Calculated properties

a-In-Zn-O (cation ratio In:Zn = 1:5), O atom (bonded to 4 Zn; 3.60 Å from the defect) at interstitial H (charge +1; as a hydroxyl; nearest metals Zn at 2.3 Å, Zn at 2.4 Å, Zn at 2.5 Å, Zn at 2.5 Å and Zn at 2.8 Å)
functional: LAK on r2SCAN geometries
remark: such values missed their lab check; a learned potential made the glass
¹⁷O C_Q: -1.30 MHz